Simulation summary

PBEsol on HSE06 geometries gives C on N's site next to Zn on Al's site in wurtzite AlN in P63mc (charge -1, spin 1/2, about C3v symmetry, nucleus: Al with 4 N at 1.86 to 1.90 Å, 4.89 Å from the atom with the most spin, mean of 3 alike) (remark: the isotropic part lacks core polarization) an isotropic component of the aluminum-27 hyperfine interaction of 5.91 MHz and an axial part b of the aluminum-27 hyperfine interaction (A∥ = A_iso + 2b) of 1.03 MHz.